First-principles data

1. V5Se4S4 (space group C2/m, No. 12): r²SCAN magnetisation 0.43 T